1. CrNi<sub>3</sub>Te<sub>4</sub> (space group P-43m), neutral B in an interstitial position, 32-atom supercell: r²SCAN density of states within about 0.4 eV of the Fermi level 0.610 states/eV per atom, spin polarisation near the Fermi level -1.92 %, net spin moment of the cell 3.006 μB, largest spin moment on one atom 2.164 μB
2. Ca2YZn3 (space group P4/mmm), (110) surface, 10.1 Å film: HSE work function 3.26 eV
3. CdTiTeO<sub>6</sub> (space group P312): HSE formation energy -1.78 eV per atom
4. MnFe<sub>2</sub>Ni<sub>2</sub> (space group P4/mmm), substitutional Cr impurity at the Fe site (next to 4 Fe, 4 Mn and 4 Ni), 12.5% Cr-doped: MS0 (remark: doubtful: the run may have ended in a false, metastable or unconverged electronic or spin state) density of states within about 0.4 eV of the Fermi level 0.666 states/eV per atom, spin polarisation near the Fermi level -42.22 %, net spin moment of the cell 39.77 μB
5. NbSe<sub>2</sub>I<sub>2</sub> (space group C2/m), 2D sheet, 1-layer: r2SCAN+D3(BJ) cleavage energy 0.24 J/m²
6. (10-10)-oriented VNi<sub>3</sub> surface (space group P6<sub>3</sub>/mmc), 8.5 Å thick film: r²SCAN density of states within about 0.2 eV of the Fermi level 0.683 states/eV per atom
7. Sn<sub>3</sub>GeS<sub>3</sub>Se<sub>5</sub> (space group Pm), substitutional Cl impurity at the Se site (site 1 of 5), 1 out of 10: HSE06+D3(BJ) computed widest gap near the Fermi level 0.972 eV, computed gap between filled and empty levels 0.000 eV
8. B20 RuGe, substitutional Te impurity at the Ge site, 1 out of 16: r2SCANh net spin moment of the cell 2 μB, largest spin moment on one atom 0.366 μB
9. ordered Ge<sub>0.5</sub>Si<sub>2.5</sub>C (space group P3m1), substitutional S impurity at the C site (next to 4 Si), 1 out of 8: MS-PBEl (remark: doubtful: the cell, or its vacuum, may be too small for this result) density of states within about 0.4 eV of the Fermi level 0.109 states/eV per atom
10. Cr2Fe5 (space group I4/mmm): GGA-PBEsol magnetic moment 1.43 μB per atom
11. ordered PtGe<sub>0.5</sub>Si<sub>0.5</sub> (space group Pmc2<sub>1</sub>): LDA density of states within about 0.4 eV of the Fermi level 0.268 states/eV per atom
12. (0001)-oriented Cu<sub>3</sub>Ge surface (space group P6<sub>3</sub>/mmc), 12.5 Å thick film: r2SCAN+rVV10 computed band gap 0.00 eV
13. Ag<sub>3</sub>Ga<sub>2</sub>AlSe<sub>6</sub> (space group I-4): r2SCAN+D3(BJ) (remark: doubtful: it includes the strain energy of another functional's geometry) formation energy -0.58 eV per atom
14. Al6As5Se (space group C2/m): GGA-PBEsol formation energy -0.32 eV per atom
15. Sr<sub>2</sub>Ag<sub>2</sub>In (space group P4/mbm): PET-MAD-S 1.6 (machine-learned potential) elastic constant C44 22.92 GPa, Poisson's ratio (Hill average) 0.320
16. (010)-oriented ThTlTe<sub>2</sub>Br surface (space group P2<sub>1</sub>/m), 8.9 Å thick film: r2SCAN+SOC surface energy 0.40 J/m²